At the RPBE//rev-vdW-DF2 level, SiHF2(a) → SiHF(a) + F(a) on the Rh(211) facet (remark: only an estimate, as no saddle converged; further bonds break past the saddle) shows an ETS − EIS, with the adsorbed reactant as initial state of 0.85 eV.
According to r²SCAN+rVV10, N,N'-diisopropyl-N'',N''-dimethylguanidine adsorbed on hydroxylated α-Al2O3(0001), with 15.3 bridging OH per nm² (molecular adsorbate, areal density 0.73 nm⁻²) has a closest H···N hydrogen-bonding contact, surface O-H as donor of 2.10 angstrom and a largest change in carbon-nitrogen bond length on adsorption of 0.016 angstrom.
According to rev-vdW-DF2, SiClCH2CHCH2(a) → SiCH2CHCH2(a) + Cl(a) on CoSi(100)-Co/Si (remark: not checked against measurements) has a surface reaction energy ΔE, each adsorbate in its own cell of 0.28 eV.
According to r²SCAN+rVV10, the nonpolar Pbcn phase of HfO2 with 6.25% cation-site Y and 3.12% anion-site F substitution (stress-free, Hf30Y2O62F2 SQS supercell, one configuration) has an effective coordination number (ECN) of Y of 5.9, a mean bond length around Y of 2.221 angstrom, an effective coordination number (ECN) of Hf of 5.8, a mean bond length around Hf of 2.081 angstrom, an effective coordination number (ECN) of O of 2.9 and a mean bond length around O of 2.084 angstrom.
At the transition-state theory on r²SCAN+rVV10 level, the reaction Ru(dmbd)(CO)3 → Ru(dmbd)(CO)2* + CO (Ru(dmbd)(CO)3 = tricarbonyl(2,3-dimethylbutadiene)ruthenium) at a full inhibitor layer of bis(dimethylamino)dimethylsilane (bound by SiMe2(NMe2)2 + H* → SiC4H12N* + C2H7N; 2.1 per nm²) on amorphous SiO2 film surface with an areal OH density of 4.1/nm² (1.45 nm² supercell, gas pressure 10 Pa) (remark: not checked against measurements; one patch of a glass that a learned potential made; the slab has a lower form; with estimated vibrations) shows a log10 A (s⁻¹), reaction from the adsorbed state, 250 °C of 11.1 and a log10[k(250 °C)/s⁻¹] for the adsorbed precursor state reacting of -10.0.
According to DD-PBE0 on HSE06 geometries, an antimony substitutional on nitrogen in α-GaN (charge +1, spin 1/2, about C1 symmetry, nucleus: Ga with 3 N at 1.93 Å and 1 Sb at 2.40 Å, 2.4 Å from the atom with the most spin) (remark: the isotropic part lacks core polarization) has a gallium-69 contact hyperfine constant of -40.4 MHz and a ⁶⁹Ga anisotropic hyperfine parameter b (A∥ = a + 2b) of -2.05 MHz.
According to r2SCAN meta-GGA, an O atom (bonded to 1 In, 1 Ga and 2 Zn at 1.88 to 2.29 Å) in amorphous InGaZnO4 of low density (4.75 g/cm³) (defect-free, quenched sample 1) (remark: such values missed their lab check; a learned potential made the glass) has a C_Q(¹⁷O) of -3.41 MHz and an asymmetry parameter η of the electric field gradient tensor of 0.67.
According to r²SCAN+rVV10, the removal of one surface atom as RuOCl4(g) on Ru(0001) slab with a (2×2) O_hcp adlayer at ¼ ML and 11.9 added Cl adatoms per nm² (lateral cell area of 1.01 nm²) (remark: not checked against measurements; a rebuilt layer, which a real surface needn't reach; an upper bound; r2SCAN+rVV10's magnetism here may be an artefact) has a removal energy at the easiest site found, with any ligands taken from the surface of 3.40 eV.